DFT results

| compound | symmetry | case | functional | remark | result | expt. |
|---|---|---|---|---|---|---|
| monoclinic ordered Cd0.5Zn0.5WO4 | #3 | shear strain of +3% between the [001] and [010] directions | PBE | doubtful | hole conductivity effective mass (directional harmonic mean) 1.865 m_e | - |
| trigonal ordered In0.25Ga0.75Se0.5S0.5 | #156 | +1% (0001) biaxial strain | LDA | - | hole conductivity effective mass (directional harmonic mean) 0.208 m_e; strain-induced change in total energy 1.684 meV/atom; direction-averaged in-plane stress σip (positive for tension) 1.145 GPa | - |
| rhombohedral ordered K0.5Li0.5TaO3 | #146 | - | PBE | - | unit cell dimension a 5.631 angstrom; c 14.09 angstrom; density 6.490 g/cm3; mean distance to the closest neighbouring atom 2.024 angstrom | - |
| Ti2SeS | Imm2 | +0.75% biaxial strain in the (100) plane | LDA | doubtful | near-Fermi-level density of states (DOS, window half-width ≈ 0.2 eV) 0.189 states/eV per atom | - |
| NiClI | - | atomically thin sheet, strained -0.5% along both in-plane axes | PBEsol | - | computed band gap 0.00 eV | - |
| tetragonal Na2Ba2H3F3 | #115 | external pressure of 3 GPa | PBEsol+D3(BJ) | - | cell volume per atom 13.6 Å3/atom | - |
| orthorhombic ordered InP0.5Sb0.5 | #21 | lattice parameters set to In2AsSb values | PBE | - | mean distance to the closest neighbouring atom 2.886 angstrom; mean P-site bond distance (CN = 6) 2.934 angstrom | - |
| orthorhombic In2GaSb2Bi | #44 | - | MACE-MPA-0 (machine-learned potential) | - | formation enthalpy -0.07 eV per atom | - |
| orthorhombic ordered LaAl1.5In0.5 | #25 | -2% (001) biaxial strain | PBEsol | - | cell volume per atom 23.7 Å3/atom | - |
| ScB5As6 | Amm2 | - | GFN1-xTB (tight binding) | - | near-Fermi-level density of states (DOS, window half-width ≈ 0.4 eV) 0.422 states/eV per atom | - |
| trigonal In2GaAl3N6 | #156 | - | PET-OMat-S (machine-learned potential) | - | cell volume per atom 12.5 Å3/atom | - |
| GeSb2SeTe3 | - | atomically thin sheet, strained -1.5% along both in-plane axes | PBEsol | doubtful | electron affinity χ 4.51 eV | - |
| Ruddlesden-Popper strontium orthostannate | #139 | +1% (001) biaxial strain | r2SCAN | - | hole conductivity effective mass (directional harmonic mean) 1.397 m_e; strain-induced change in total energy 1.877 meV/atom; direction-averaged in-plane stress σip (positive for tension) 2.228 GPa | - |
| monoclinic InGaAlAs3 | #8 | - | PBE | - | formation enthalpy -0.33 eV per atom | - |
| zincblende cadmium sulfide | - | - | PBE0 | - | computed minimum direct energy gap 2.719 eV | band gap 2.42 eV (sphalerite, 298 K) |
| tetragonal SnZnO2 | #99 | external pressure of 1.5 GPa | PBE+D3(BJ) | - | computed band gap 1.15 eV | - |